DFT results

- GeBiSbTe2Se2, freestanding sheet: PBE average nearest-neighbour interatomic distance 2.917 Å, vertical height h between the lowest and highest atoms 10.74 Å, lattice parameter a 4.218 Å, mean interatomic distance between tellurium and its 3 nearest neighbouring atoms 2.997 Å, mean interatomic distance between selenium and its 3 nearest neighbouring atoms 2.857 Å
- monoclinic TiGe2O6(0 0 1) slab (space group C2, #5), thickness t = 11.6 Å: PBEsol average nearest-neighbour interatomic distance 1.760 Å, slab thickness d between the centres of the outermost atoms 9.260 Å, smallest interatomic separation 1.740 Å
- P-AuBr, freestanding sheet, 3-layer: r²SCAN+D3(BJ) average nearest-neighbour interatomic distance 2.477 Å, vertical height h between the lowest and highest atoms 16.64 Å, average interlayer spacing 6.323 Å
- tetragonal LaNi2Si2(1 0 0) slab (space group I4/mmm, #139), thickness t = 6.1 Å: PBEsol average nearest-neighbour interatomic distance 2.408 Å, slab thickness d between the centres of the outermost atoms 4.219 Å, smallest interatomic separation 2.208 Å
- Ti2CuAl (space group Pmmm), (110) surface, 7.0 Å film: PBE average nearest-neighbour interatomic distance 2.676 Å, slab thickness d between the centres of the outermost atoms 4.991 Å, smallest interatomic separation 2.659 Å
- monoclinic Lu4S5O(1 0 0) slab (space group C2, #5), thickness t = 19.6 Å: r2SCAN average nearest-neighbour interatomic distance 2.417 Å, slab thickness d between the centres of the outermost atoms 18.01 Å, smallest interatomic separation 2.131 Å
- HfSnS4 (space group Imma), (110) surface, 5.1 Å film: PBEsol average nearest-neighbour interatomic distance 2.399 Å, slab thickness d between the centres of the outermost atoms 3.487 Å, smallest interatomic separation 2.367 Å
- Ba3NBi (space group P63/mmc), (10-10) surface, 20.2 Å film: PBE average nearest-neighbour interatomic distance 2.920 Å, slab thickness d between the centres of the outermost atoms 17.64 Å, smallest interatomic separation 2.628 Å
- AlBN2 (space group P3m1), (11-20) surface, 5.7 Å film: PBE average nearest-neighbour interatomic distance 1.589 Å, slab thickness d between the centres of the outermost atoms 5.019 Å, smallest interatomic separation 1.440 Å
- rhombohedral Ga2Al3As5(11-20) slab (space group R3m, #160), thickness t = 6.1 Å: PBE average nearest-neighbour interatomic distance 2.470 Å, slab thickness d between the centres of the outermost atoms 4.558 Å, smallest interatomic separation 2.447 Å
- monoclinic Pt2GeCO2(0 1 0) slab (space group Pc, #7), thickness t = 10.8 Å: PBEsol average nearest-neighbour interatomic distance 1.657 Å, slab thickness d between the centres of the outermost atoms 13.22 Å, smallest interatomic separation 1.193 Å
- AuIn, film with its surfaces parallel to the (110) planes, approximately 8 Å thick, with Ni on the outermost Au sites: PBEsol average nearest-neighbour interatomic distance 2.754 Å, vertical height h between the lowest and highest atoms 5.098 Å, distance from a substituted site to the nearest host atom in the film 2.587 Å
- 2H-LiNbS2 (space group P63/mmc), (10-10) surface, 5.8 Å film: PBEsol average nearest-neighbour interatomic distance 2.430 Å, slab thickness d between the centres of the outermost atoms 4.678 Å, smallest interatomic separation 2.417 Å
- Rh2O3(II)-type In2O3(1 0 0) slab, thickness t = 4.0 Å: PBEsol average nearest-neighbour interatomic distance 2.096 Å, slab thickness d between the centres of the outermost atoms 2.498 Å, smallest interatomic separation 2.089 Å
- monoclinic SnGeSe4 (space group C2/m, #12), freestanding sheet, 1 ML: PBE+D3(BJ) average nearest-neighbour interatomic distance 2.609 Å, vertical height h between the lowest and highest atoms 3.147 Å, lattice parameter a 3.710 Å, unit-cell parameter b 6.429 Å
- fcc Ni(0 0 1) slab, thickness t = 10.4 Å: PBEsol average nearest-neighbour interatomic distance 2.418 Å, slab thickness d between the centres of the outermost atoms 8.559 Å, smallest interatomic separation 2.404 Å
- monoclinic AgAl6(1 0 0) slab (space group C2/m, #12), thickness t = 4.3 Å: PBEsol average nearest-neighbour interatomic distance 2.720 Å, slab thickness d between the centres of the outermost atoms 3.262 Å, smallest interatomic separation 2.677 Å
- rhombohedral Ga2CS(11-20) slab (space group R3m, #160), thickness t = 5.3 Å: PBE average nearest-neighbour interatomic distance 2.077 Å, slab thickness d between the centres of the outermost atoms 3.903 Å, smallest interatomic separation 1.946 Å
- CuO, film with its surfaces parallel to the (101) planes, approximately 8 Å thick, with S on the outermost O sites: PBEsol average nearest-neighbour interatomic distance 1.942 Å, vertical height h between the lowest and highest atoms 7.495 Å, distance from a substituted site to the nearest host atom in the film 2.115 Å
- B3 AlP(1 1 0) slab, thickness t = 3.9 Å: PBEsol average nearest-neighbour interatomic distance 2.295 Å, slab thickness d between the centres of the outermost atoms 2.309 Å, smallest interatomic separation 2.295 Å
- rhombohedral AlGaO3(0001) slab (space group R-3, #148), thickness t = 17.7 Å: PBEsol average nearest-neighbour interatomic distance 1.868 Å, slab thickness d between the centres of the outermost atoms 15.73 Å, smallest interatomic separation 1.775 Å
- monoclinic C2GeSi5(0 1 0) slab (space group Cm, #8), thickness t = 3.5 Å: PBE average nearest-neighbour interatomic distance 1.902 Å, slab thickness d between the centres of the outermost atoms 2.512 Å, smallest interatomic separation 1.518 Å
- monoclinic Ta2W2Mo(0 1 0) slab (space group Cm, #8), thickness t = 4.5 Å: r2SCAN average nearest-neighbour interatomic distance 2.601 Å, slab thickness d between the centres of the outermost atoms 2.467 Å, smallest interatomic separation 2.570 Å
- CoCu4 (space group C2/m), (100) surface, 3.6 Å film: PBEsol average nearest-neighbour interatomic distance 2.444 Å, slab thickness d between the centres of the outermost atoms 2.638 Å, smallest interatomic separation 2.440 Å